{"formula": "Pt cluster with 2 atoms on Al(111)", "case": "lowest-energy structure found, unreacted with the surface", "xc": "RPBE", "remark": "the same calculation in r2SCAN+rVV10 missed its lab check", "binding energy per atom against isolated adatoms (positive if bound) [eV]": 0.00, "energy to detach one atom as an isolated adatom [eV]": 0.01, "energy per atom relative to the bulk metal [eV]": -0.81, "binding energy per atom against free atoms (positive if bound) [eV]": 5.64}
{"formula": "clean distorted cubic TaN(100) surface with an adsorbed Al_2 cluster", "case": "lowest-energy structure found, unreacted with the surface", "xc": "r²SCAN+rVV10", "remark": "this method missed its lab check; the program warned about an electronic state; the slab's magnetism may be an artefact; a soft, vacancy-free slab, unlike the real crystal", "binding energy per atom against isolated adatoms (positive if bound) [eV]": 0.12, "energy to detach one atom as an isolated adatom [eV]": 0.24, "energy per atom relative to the bulk metal [eV]": 0.24, "binding energy per atom against free atoms (positive if bound) [eV]": 3.50}
{"formula": "2-atom Rh cluster on bare bixbyite In2O3(111)", "case": "lowest-energy configuration found, surface reaction allowed", "xc": "DFT-PBEsol", "remark": "the same calculation in r2SCAN+rVV10 missed its lab check; it reacts with the surface, and a lower structure may well be missing", "binding energy per atom against isolated adatoms (positive if bound) [eV]": 0.80, "energy per atom relative to the bulk metal [eV]": 2.13, "binding energy per atom against free atoms (positive if bound) [eV]": 4.55}
{"formula": "Ru_3/H:Si(100)-(2×1), each dimer atom singly H-capped", "case": "lowest-energy configuration found, surface reaction allowed", "xc": "DFT-PBEsol", "remark": "the same calculation in r2SCAN+rVV10 missed its lab check; an atom lies within the surface; it reacts with the surface, and a lower structure may well be missing", "binding energy per atom against isolated adatoms (positive if bound) [eV]": 0.98, "energy per atom relative to the bulk metal [eV]": 1.13, "binding energy per atom against free atoms (positive if bound) [eV]": 6.64}
{"formula": "Ir_3 cluster on the clean TiN(100) surface", "case": "lowest-energy structure found, unreacted with the surface", "xc": "DFT-PBEsol", "remark": "the same calculation in r2SCAN+rVV10 missed its lab check", "binding energy per atom against isolated adatoms (positive if bound) [eV]": 0.89, "energy to detach one atom as an isolated adatom [eV]": 1.49, "energy per atom relative to the bulk metal [eV]": 2.19, "binding energy per atom against free atoms (positive if bound) [eV]": 6.18}
{"formula": "4-atom Sb cluster on the bare m-HfO₂(1̄11) surface", "case": "lowest-energy structure found, unreacted with the surface", "xc": "rev-vdW-DF2", "remark": "the same calculation in r2SCAN+rVV10 missed its lab check", "binding energy per atom against isolated adatoms (positive if bound) [eV]": 1.38, "energy to detach one atom as an isolated adatom [eV]": 1.77, "binding energy per atom against free atoms (positive if bound) [eV]": 2.63, "energy to split into adsorbed clusters of 2 and 2 atoms [eV]": 1.52}
{"formula": "Ir_2 cluster on W(110) with a 1/2 ML (2×1) O overlayer in threefold hollows", "case": "lowest-energy configuration found, surface reaction allowed", "xc": "RPBE", "remark": "the same calculation in r2SCAN+rVV10 missed its lab check; it reacts with the surface, and a lower structure may well be missing", "binding energy per atom against isolated adatoms (positive if bound) [eV]": -0.03, "energy per atom relative to the bulk metal [eV]": 1.18, "binding energy per atom against free atoms (positive if bound) [eV]": 5.35}
{"formula": "a 2-atom Ir cluster on monolayer 1T-SnS2", "case": "lowest form found, including any reaction with the surface", "xc": "rev-vdW-DF2", "remark": "the same calculation in r2SCAN+rVV10 missed its lab check; it reacts with the surface, and a lower structure may well be missing", "binding energy per atom against isolated adatoms (positive if bound) [eV]": 0.73, "energy per atom relative to the bulk metal [eV]": 0.80, "binding energy per atom against free atoms (positive if bound) [eV]": 6.91}
{"formula": "a 2-atom Mo cluster on Ru(0001)", "case": "lowest form found, unreacted with the surface", "xc": "RPBE", "remark": "the same calculation in r2SCAN+rVV10 missed its lab check", "binding energy per atom against isolated adatoms (positive if bound) [eV]": -0.09, "energy to detach one atom as an isolated adatom [eV]": -0.18, "energy per atom relative to the bulk metal [eV]": 0.95, "binding energy per atom against free atoms (positive if bound) [eV]": 4.70}
{"formula": "Pd_6 cluster on hydroxylated α-Al₂O₃(0001) with 15.3 bridging OH groups per nm²", "case": "lowest-energy structure found, unreacted with the surface", "xc": "HSE06+D3(BJ)//r²SCAN+rVV10", "remark": "the same calculation in r2SCAN+rVV10 missed its lab check; the program warned about an electronic state", "binding energy per atom against isolated adatoms (positive if bound) [eV]": 0.89}
{"formula": "a 6-atom Mo cluster on bare ZrN(100)", "case": "lowest form found, unreacted with the surface", "xc": "RPBE", "remark": "the same calculation in r2SCAN+rVV10 missed its lab check; the program warned about an electronic state", "binding energy per atom against isolated adatoms (positive if bound) [eV]": 1.61, "energy to detach one atom as an isolated adatom [eV]": 2.12, "energy per atom relative to the bulk metal [eV]": 1.63, "binding energy per atom against free atoms (positive if bound) [eV]": 4.02, "energy to split into adsorbed clusters of 4 and 2 atoms [eV]": 2.20, "energy to split into adsorbed clusters of 3 and 3 atoms [eV]": 3.50}
{"formula": "Mo cluster with 2 atoms on Ag(111)", "case": "lowest-energy structure found, unreacted with the surface", "xc": "RPBE", "remark": "the same calculation in r2SCAN+rVV10 missed its lab check", "binding energy per atom against isolated adatoms (positive if bound) [eV]": 1.44, "energy to detach one atom as an isolated adatom [eV]": 2.88, "energy per atom relative to the bulk metal [eV]": 2.77, "binding energy per atom against free atoms (positive if bound) [eV]": 2.88}
{"formula": "Rh_n cluster (n = 2) on silylated α-cristobalite SiO₂(101) (OSiMe3 coverage 2.4 nm⁻², OH coverage 2.4 nm⁻²)", "case": "lowest-energy structure found, unreacted with the surface", "xc": "DFT-PBEsol", "remark": "the same calculation in r2SCAN+rVV10 missed its lab check; an atom lies within the surface; may include a change of the surface itself; rests on an intact structure that is metastable against reacting with the surface; a cluster changed between flat and heaped in this method; the flat form isn't level", "binding energy per atom against isolated adatoms (positive if bound) [eV]": 0.64, "energy to detach one atom as an isolated adatom [eV]": 1.27}
{"formula": "a 3-atom Cu cluster on Mo(110)", "case": "lowest form found, unreacted with the surface", "xc": "DFT-PBEsol", "remark": "the same calculation in r2SCAN+rVV10 missed its lab check", "binding energy per atom against isolated adatoms (positive if bound) [eV]": 0.20, "energy to detach one atom as an isolated adatom [eV]": 0.33, "energy per atom relative to the bulk metal [eV]": 0.13, "binding energy per atom against free atoms (positive if bound) [eV]": 3.94}
{"formula": "graphene-supported Co_4 cluster", "case": "lowest-energy structure found, unreacted with the surface", "xc": "DFT-PBEsol", "remark": "the same calculation in r2SCAN+rVV10 missed its lab check", "binding energy per atom against isolated adatoms (positive if bound) [eV]": 1.38, "energy to detach one atom as an isolated adatom [eV]": 2.08, "energy per atom relative to the bulk metal [eV]": 2.68, "binding energy per atom against free atoms (positive if bound) [eV]": 3.14, "energy to split into adsorbed clusters of 2 and 2 atoms [eV]": 2.91}
{"formula": "3-atom Ti cluster on a free-standing MoS₂ monolayer with 1/16 of the top-layer S atoms removed", "case": "lowest-energy structure found, unreacted with the surface", "xc": "DFT-PBEsol", "remark": "the same calculation in r2SCAN+rVV10 missed its lab check; each separated part has a vacancy of its own; a cluster reacted with the surface in this method; the heaped form may be barely stable, or a saddle; the flat form isn't level", "binding energy per atom against isolated adatoms (positive if bound) [eV]": -1.29}
{"formula": "Ir_2 cluster on the clean IrO₂(110) surface", "case": "lowest-energy structure found, unreacted with the surface", "xc": "DFT-PBEsol", "remark": "the same calculation in r2SCAN+rVV10 missed its lab check; may include a change of the surface itself; the thin slab distorts", "binding energy per atom against isolated adatoms (positive if bound) [eV]": 1.16, "energy to detach one atom as an isolated adatom [eV]": 2.33}
{"formula": "a 5-atom Ag cluster on Ir(111)", "case": "lowest form found, unreacted with the surface", "xc": "DFT-PBEsol", "remark": "the same calculation in r2SCAN+rVV10 missed its lab check", "binding energy per atom against isolated adatoms (positive if bound) [eV]": 0.16, "energy to detach one atom as an isolated adatom [eV]": 0.27, "energy per atom relative to the bulk metal [eV]": 0.06, "binding energy per atom against free atoms (positive if bound) [eV]": 3.03, "energy to split into adsorbed clusters of 3 and 2 atoms [eV]": 0.38}
{"formula": "4-atom iridium cluster on the bare (0001) face of β-Si₃N₄", "case": "lowest-energy structure found, unreacted with the surface", "xc": "HSE06+D3(BJ)//r²SCAN+rVV10", "remark": "the same calculation in r2SCAN+rVV10 missed its lab check; the surface is metastable, as it has a lower form", "binding energy per atom against isolated adatoms (positive if bound) [eV]": 0.17, "binding energy per atom against free atoms (positive if bound) [eV]": 5.95, "energy to split into adsorbed clusters of 2 and 2 atoms [eV]": -0.53}
{"formula": "a 2-atom Ru cluster on bare MgO(100)", "case": "lowest form found, unreacted with the surface", "xc": "DFT-PBEsol", "remark": "the same calculation in r2SCAN+rVV10 missed its lab check", "binding energy per atom against isolated adatoms (positive if bound) [eV]": 1.56, "energy to detach one atom as an isolated adatom [eV]": 3.12, "energy per atom relative to the bulk metal [eV]": 4.53, "binding energy per atom against free atoms (positive if bound) [eV]": 3.24}
{"formula": "Al_3 adsorbed on a 2D h-BN monolayer", "case": "lowest-energy structure found, unreacted with the surface", "xc": "DFT-PBEsol", "remark": "the same calculation in r2SCAN+rVV10 missed its lab check", "binding energy per atom against isolated adatoms (positive if bound) [eV]": 1.21, "energy to detach one atom as an isolated adatom [eV]": 2.11, "energy per atom relative to the bulk metal [eV]": 2.24, "binding energy per atom against free atoms (positive if bound) [eV]": 1.57}
{"formula": "W_2 cluster on the clean TaC(100) surface", "case": "lowest-energy structure found, unreacted with the surface", "xc": "r²SCAN+rVV10", "remark": "this method missed its lab check", "binding energy per atom against isolated adatoms (positive if bound) [eV]": 1.18, "energy to detach one atom as an isolated adatom [eV]": 2.36, "energy per atom relative to the bulk metal [eV]": 2.89, "binding energy per atom against free atoms (positive if bound) [eV]": 5.47}
{"formula": "a 2-atom Pd cluster on bare WC(0001), ending in W", "case": "lowest form found, unreacted with the surface", "xc": "r²SCAN+rVV10", "remark": "this method missed its lab check", "binding energy per atom against isolated adatoms (positive if bound) [eV]": 0.04, "energy to detach one atom as an isolated adatom [eV]": 0.08, "binding energy per atom against free atoms (positive if bound) [eV]": 4.91}